Computed values

formula, space group, method, result, experimental value
KIn5Se8, C2/m, r2SCAN+rVV10, distance to the convex hull 0.0 meV per atom; cohesive energy of the solid 3.36 eV per atom; crystal density 5.46 g/cm^3, -
La6AsP3S2, C2/m, r2SCAN+rVV10, "absorption cross section per particle volume (C_abs/V) for a small sphere immersed in water, 400 to 700 nm 9.7 μm²/μm³; absorption cross section per particle volume (C_abs/V) for a small sphere immersed in water, 700 to 1350 nm 16 μm²/μm³", -
SrPt2Al3, C2/m, r²SCAN, density of states at the Fermi level with spin-orbit coupling 0.34 per eV per atom, -
La2Pt6As, C2/m, r²SCAN, interband contribution to ε_2 at 0.5 eV 56; interband contribution to ε_2 at 0.75 eV 48; interband contribution to ε_2 at 1 eV 42; interband contribution to ε_2 at 1.25 eV 34; interband contribution to ε_2 at 1.5 eV 26; interband contribution to ε_2 at 2 eV 19, -
MnO2, Pbcn, r2SCAN+U, Curie–Weiss temperature -63 K, MnO2 (phase not stated): Curie-Weiss temperature = -480 K
NdNi4Si, Cmmm, r²SCAN, atomic volume 13.8 A^3/atom, -
Tl2Cd(CO3)2, R-3m, HSE06, theoretical band gap 4.50 eV, -
TaRh2Au, P4/mmm, r²SCAN, "unscreened Drude plasma energy 2.79 eV; minimum principal-axis bare plasma energy ħω_p,min 2.47 eV; ħω of the lowest plasmon 13.22 eV; solar absorptivity of the opaque material 41 %; daylight transmittance of a 10 nm film 10 %; spectral width of the indefinite-permittivity range 0.00 eV", -
C20H19F, P-1, r2SCAN+rVV10, average Bader volume per C atom 9.8 Å3; average Bader volume per H atom 6.6 Å3; average Bader volume per F atom 15.3 Å3, -
MgFeSi2O6, C2/c, r2SCAN+U, electron effective mass at 7° from c* 0.42 m_0; b-axis electron effective mass 0.45 m_0; m_e* at 7° from a 0.48 m_0, -
AgBiGe2O6, C2/c, r²SCAN, average Bader volume per Ag atom 19.4 Å3; average Bader volume per Bi atom 17.5 Å3; average Bader volume per Ge atom 8.1 Å3; average Bader volume per O atom 15.1 Å3, -
CaRhZnGa2, I-4m2, r²SCAN, main component V_zz of the EFG tensor at Zn 1.65 ×10²¹ V/m²; asymmetry parameter η of the Zn EFG tensor 0.00; Zn NQCC (absolute value) 4.88 MHz; highest nuclear quadrupole resonance frequency of zinc 1.46 MHz; main component V_zz of the EFG tensor at Ga -4.07 ×10²¹ V/m²; asymmetry parameter η of the Ga EFG tensor 0.64, -